Computed values

crystal & space group & functional & remark & result & measured \\
\hline
SrAu2Zn3 & C2/m & DFT-r2SCAN & - & hyperbolic bandwidth 0.00 eV; average imaginary part of the interband relative permittivity (800–2500 nm) 56 & - \\
Li7 Mn5 O12 & P$\bar{1}$ & r²SCAN+U shifted to the HSE06 gap & - & refractive index at 589 nm at 17° to the c axis 2.10; refractive index n at 57° from [010] (λ = 589 nm) 2.24; principal refractive index at 589 nm (28° from a) 2.35 & - \\
Br2 Cl8 Os1 & C2/m & r²SCAN+rVV10 & - & Br–Cl nearest-neighbor distance 2.19 Å; Os–Cl nearest-neighbor distance 2.28 Å & - \\
Co1 Mn3 O8 & R$\bar{3}$m & r²SCAN+U+rVV10 & - & Co–O nearest-neighbor distance 1.89 Å; Mn–O nearest-neighbor distance 1.90 Å & - \\
C2 Cs1 O6 Pb1 & C2/c & DFT-r2SCAN & - & N(E$_{F}$) with SOC 0.24 per eV per atom & - \\
Al1 O6 Sc3 & R$\bar{3}$ & DFT-r2SCAN & - & modulus of rigidity 95.3 GPa; E 246 GPa; transverse contraction ratio 0.29; theoretical density 3.90 g/cc; bulk modulus −V(∂P/∂V) 193 GPa; universal elastic anisotropy index 0.30 & - \\
B1 Ge1 Ni5 & P4/mmm & DFT-r2SCAN & - & nickel 3d density of states at the Fermi energy per eV per nickel atom 0.85; germanium 4s density of states at the Fermi energy per eV per germanium atom 0.10; germanium 4p density of states at the Fermi energy per eV per germanium atom 0.15; boron 2p density of states at the Fermi energy per eV per boron atom 0.26 & - \\
Ba1 Mg2 Sr6 & C2/m & DFT-r2SCAN & - & V/N 49.3 Å³ per atom & - \\
BaLaIn2Sn2 & P-3m1 & DFT-r2SCAN & - & formation energy -0.70 eV atom⁻¹ & - \\
rhombohedral LaMnO$_{3}$ & - & r²SCAN+U & - & theoretical density 6.65 g/cc & density = 6.785 g/cm³ (trigonal R-3c, polycrystal, XRD Rietveld) \\
Ho3Au3Sb4 & I-43d & DFT-r2SCAN & 4f levels left out & formation energy relative to the convex hull 0.0 meV atom⁻¹; theoretical density 10.92 g/cc; DFT+SOC formation energy -0.916 eV atom⁻¹ & - \\
In6 Rh1 Zn2 Zr2 & P4/mmm & DFT-r2SCAN & - & V/N 20.3 Å³ per atom & - \\